First-principles data

Mo6V2Nb (P-1) / r2SCAN meta-GGA / shortest V–V distance: 2.62 Å / shortest V–Mo distance: 2.64 Å / shortest Mo–Mo distance: 2.69 Å / shortest Nb–Mo distance: 2.71 Å
ThPm3K3Se8 (R-3m) / r2SCAN+rVV10 / shortest Th–Se distance: 2.92 Å / shortest Pm–Se distance: 2.95 Å / shortest K–Se distance: 3.30 Å
K2BaNp2S7 (I4/mmm) / r2SCAN+rVV10 / shortest Np–S distance: 2.43 Å / shortest K–S distance: 3.16 Å / shortest Ba–S distance: 3.49 Å
GaCu2Zr2 (P4/mbm) / r2SCAN meta-GGA / shortest Cu–Cu distance: 2.43 Å / shortest Cu–Ga distance: 2.58 Å / shortest Zr–Cu distance: 2.69 Å
RbInP2S7 (C2) / r2SCAN+rVV10 / shortest P–S distance: 2.01 Å / shortest In–S distance: 2.60 Å / shortest Rb–S distance: 3.43 Å
Ir3Nb2MgSb3 (Cc) / r2SCAN meta-GGA / shortest Nb–Ir distance: 2.59 Å / shortest Ir–Sb distance: 2.64 Å / shortest Mg–Ir distance: 2.77 Å
Ru5TiZr2B2 (P4/mbm) / r2SCAN meta-GGA / shortest Ru–B distance: 2.21 Å / shortest Ti–Ru distance: 2.63 Å / shortest Zr–B distance: 2.67 Å
La3RhAu2 (C2/m) / r2SCAN meta-GGA / shortest La–Rh distance: 2.89 Å / shortest La–Au distance: 3.06 Å
SnCu3S4 (P-43m) / r2SCAN meta-GGA / shortest Cu–S distance: 2.28 Å / shortest Sn–S distance: 2.44 Å
Cs4S2H2Se (I4/mmm) / r2SCAN+rVV10 / shortest H–S distance: 1.36 Å / shortest H–Se distance: 2.79 Å / shortest Cs–S distance: 3.53 Å
C20H18Fe3N4O18 (P-1) / r2SCAN+rVV10 / shortest H–O distance: 0.98 Å / shortest N–H distance: 1.02 Å / shortest H–C distance: 1.08 Å / shortest C–O distance: 1.25 Å / shortest N–C distance: 1.33 Å / shortest C–C distance: 1.38 Å
Au6Cu5Rh (Immm) / r2SCAN meta-GGA / shortest Cu–Au distance: 2.66 Å / shortest Rh–Au distance: 2.76 Å
GaMn2Zr3 (P4/mmm) / r2SCAN meta-GGA / shortest Zr–Ga distance: 2.93 Å / shortest Zr–Mn distance: 2.95 Å
calcium zirconium selenide (P63/mmc) / r2SCAN+rVV10 / shortest Zr–Se distance: 2.66 Å / shortest Ca–Se distance: 3.48 Å
C8H16Br4S4Sn (Cmcm) / r2SCAN+rVV10 / shortest C–H distance: 1.09 Å / shortest C–S distance: 1.82 Å / shortest Sn–Br distance: 2.57 Å
NaNb4P6O24 (R-3) / r2SCAN meta-GGA / shortest P–O distance: 1.53 Å / shortest Nb–O distance: 1.99 Å / shortest Na–O distance: 2.48 Å
RhInSr2O5 (Cmc21) / r2SCAN meta-GGA / shortest In–O distance: 2.03 Å / shortest Rh–O distance: 2.07 Å / shortest Sr–O distance: 2.37 Å
Ga3Zn4PdY2 (P-4m2) / r2SCAN meta-GGA / shortest Zn–Ga distance: 2.39 Å / shortest Pd–Zn distance: 2.52 Å / shortest Y–Ga distance: 3.14 Å
Zn2Pt3Ti2 (R-3m) / r2SCAN meta-GGA / shortest Pt–Zn distance: 2.54 Å / shortest Ti–Pt distance: 2.58 Å
Ga4AgPdY2 (Amm2) / r2SCAN meta-GGA / shortest Ga–Ga distance: 2.53 Å / shortest Pd–Ga distance: 2.67 Å / shortest Ag–Ga distance: 2.70 Å / shortest Y–Pd distance: 2.97 Å / shortest Y–Ag distance: 3.00 Å
Pt7MgSb2P2 (I4/mmm) / r2SCAN meta-GGA / shortest Pt–P distance: 2.32 Å / shortest Pt–Sb distance: 2.71 Å / shortest Mg–Pt distance: 2.75 Å
Ga6La2Sr (P6/mmm) / r2SCAN meta-GGA / shortest Ga–Ga distance: 2.46 Å / shortest La–Ga distance: 3.37 Å / shortest Sr–Ga distance: 3.38 Å
BiPd4Ba2As3 (P-4m2) / r2SCAN meta-GGA / shortest Pd–As distance: 2.56 Å / shortest Pd–Bi distance: 2.73 Å / shortest Ba–Pd distance: 3.41 Å
VNb4MgO12 (P1) / r2SCAN+U / shortest Nb–O distance: 1.81 Å / shortest Mg–O distance: 2.03 Å / shortest V–O distance: 2.07 Å
InZn2NaTe4 (I-42m) / r2SCAN+rVV10 / shortest Zn–Te distance: 2.67 Å / shortest In–Te distance: 2.80 Å / shortest Na–Te distance: 2.92 Å
CuBiTl2Cl6 (I4mm) / r2SCAN+rVV10 / shortest Cu–Cl distance: 2.43 Å / shortest Bi–Cl distance: 2.68 Å / shortest Tl–Cl distance: 3.42 Å
Pd8SnBi2 (C2/m) / r2SCAN meta-GGA / shortest Pd–Sn distance: 2.73 Å / shortest Pd–Bi distance: 2.75 Å
Zr2NbSn (P4/mmm) / r2SCAN meta-GGA / shortest Zr–Nb distance: 3.02 Å / shortest Zr–Sn distance: 3.02 Å
DyLiSe2 (R-3m) / r2SCAN meta-GGA / shortest Li–Se distance: 2.84 Å / shortest Dy–Se distance: 2.85 Å
AmRb2Cl5 (Pnma) / r2SCAN+rVV10 / shortest Am–Cl distance: 2.72 Å / shortest Rb–Cl distance: 3.23 Å
C24H18Cl2N2PdS2 (P-1) / r2SCAN+rVV10 / shortest N–H distance: 1.02 Å / shortest H–C distance: 1.08 Å / shortest C–C distance: 1.38 Å / shortest N–C distance: 1.38 Å / shortest C–S distance: 1.75 Å / shortest H–Cl distance: 2.31 Å
Ir2Sr2Si2B (C2/m) / r2SCAN meta-GGA / shortest Ir–B distance: 1.95 Å / shortest Ir–Si distance: 2.38 Å / shortest Sr–B distance: 2.89 Å